Calculations on Au3CuSn4 (Pmma) (+1% uniaxial strain along [001]) with GGA-PBEsol yield an electronic DOS in a window of about ±0.4 eV centered on the Fermi energy of 0.366 states/eV per atom.

With GGA-PBEsol, we obtain for Pd2Ni2GeSi3 (Pm) (+3% biaxial strain in the (001) plane, other dimensions held) an average nearest-neighbor distance of 2.384 Å, a smallest first-neighbour distance of palladium of 2.359 Å and a distance from Pd to its farthest first-shell neighbor of 2.930 Å.

Calculations on TaSi4C3Ge2 (P3m1, trigonal) (under an applied pressure of 2 GPa) with rVV10 yield a relative change in volume ΔV/V0 of -2.044 %.

With MACE-MPA-0+D3(BJ) (machine-learned potential), we obtain for Ga5InAs6 (P3m1, trigonal) (ε = -3% along [0001], all other strain components zero) a lowest zone-center optical phonon frequency (negative if imaginary) of 31.04 cm⁻¹.

With GFN1-xTB (tight binding), we obtain for ordered Sn0.25Si0.25Ge0.5 (P3m1, trigonal) (+1.2% uniaxial deformation along [11-20]) a lowest zone-center optical phonon frequency (negative if imaginary) of 29.74 cm⁻¹.

Calculations on ordered Cd0.5Zn0.5Se (P3m1, trigonal) (shear strain of +1.5% between the [1-100] and [0001] directions) with Stillinger-Weber (force field) yield a strain energy of 0.429 meV per atom and a τ of 0.355 GPa.

With GGA-PBE, we obtain for Ti2Nb3N5 (R-3m) (+1% biaxial strain in the (11-20) plane) a cell length a of 3.079 Å, a cell length c of 38.50 Å, a density of 7.069 g/cm3, an average nearest-neighbor distance of 2.160 Å, a smallest first-neighbour distance of nitrogen of 2.117 Å and a distance from N to its farthest first-shell neighbor of 2.236 Å.

With PBE+U, we obtain for MnNa2O2F (C2/m, monoclinic) a cell length a of 5.764 Å, a lattice parameter b of 2.963 Å, a cell length c of 16.38 Å and a conventional unit cell angle β of 92.20 °.